{"formula": "rhombohedral In₂Sb₂S₃Te₃", "sg": "R3m, no. 160", "case": "Br-on-S substitution (site 3 of 3), 1-in-12 replacement", "xc": "r2SCAN+D3(BJ)", "calculated widest gap near the Fermi level [eV]": 0.434, "calculated gap between filled and empty levels [eV]": 0.000}
{"formula": "cubic K₄H₃F", "sg": "Pm-3m, no. 221", "case": "neutral F monovacancy, calculated in a cell of 32 atoms", "xc": "DFT-PBEsol", "net spin moment of the cell [μB]": 1, "largest spin moment on one atom [μB]": 0.010}
{"formula": "cubic cobalt rhodium sulfide CoRh₂S₄", "sg": "Fd-3m, no. 227", "case": "As-on-S substitution, 12.5% As doping", "xc": "DFT (LDA)", "density of states within about 0.4 eV of the Fermi level [states/eV per atom]": 0.543}
{"formula": "monoclinic Y₄N₂STe₂ (010) surface", "sg": "C2/m, no. 12", "case": "thickness t = 7.9 Å", "xc": "DFT-r2SCAN", "surface energy [J/m2]": 1.0}
{"formula": "monoclinic Rh₅NiIn₆ intermetallic", "sg": "P2/m, no. 10", "case": "(001) surface, thickness t = 20.5 Å", "xc": "DFT-HSE06", "calculated band gap [eV]": 0.0}
{"formula": "monoclinic Ba₄Cu₃ intermetallic", "sg": "C2/m, no. 12", "xc": "PET-OMat-S (machine-learned potential)", "bulk modulus [GPa]": 16}
{"formula": "monoclinic hafnium nickel arsenide Hf₂NiAs", "sg": "P2₁/m, no. 11", "xc": "DFT-r2SCAN", "calculated band gap [eV]": 0.0}
{"formula": "monoclinic tantalum palladium sulfide Ta₂PdS₆", "sg": "C2/m, no. 12", "case": "Te-on-S substitution (site 2 of 3), 1-in-18 replacement", "xc": "DFT (LDA)", "remark": "doubtful: it includes the strain energy of another functional's geometry", "substitution energy [eV]": 1.3}
{"formula": "orthorhombic Ba₂Pt₅Ga₄ intermetallic", "sg": "Fmmm, no. 69", "case": "Zn-on-Ga substitution, 1-in-12 replacement", "xc": "DFT-PBEsol", "substitution energy [eV]": 0.4}
{"formula": "orthorhombic titanium iridium silicide Ti₃Ir₂Si₃", "sg": "Cmcm, no. 63", "xc": "DFT-r2SCAN", "lattice constant a [Å]": 3.816, "lattice constant b [Å]": 10.03, "lattice constant c [Å]": 12.38}
{"formula": "tetragonal cobalt palladium silicide Co₂PdSi₂", "sg": "P4/mbm, no. 127", "case": "Bi-on-Si substitution, 1-in-12 replacement", "xc": "DFT-r2SCAN", "substitution energy [eV]": 3.9}
{"formula": "InSn₃ intermetallic", "case": "slab model of the (0001) surface, film thickness ~11 Å", "xc": "DFT-r2SCAN", "remark": "doubtful", "density of states within about 0.2 eV of the Fermi level [states/eV per atom]": 0.485}
{"formula": "monoclinic Ba₃Ag₂Sn₂ intermetallic", "sg": "C2/m, no. 12", "case": "(010) surface, thickness t = 4.9 Å", "xc": "MACE-MPA-0 (machine-learned potential)", "surface energy [J/m2]": 0.5}
{"formula": "LaPdNiSb2", "sg": "P4/nmm", "case": "(100) surface, 4.6 Å film", "xc": "DFT (LDA)", "work function [eV]": 4.3}
{"formula": "Zr2InAl", "sg": "I-4m2", "case": "(100) surface, 10.4 Å film", "xc": "DFT (LDA)", "remark": "doubtful: it includes the strain energy of another functional's geometry", "surface energy [J/m2]": 1.8}
{"formula": "monoclinic potassium lanthanum fluoride K₃LaF₆ (010) surface", "sg": "C2/m, no. 12", "case": "thickness t = 6.7 Å", "xc": "DFT-HSE06", "ionization energy [eV]": 8.5}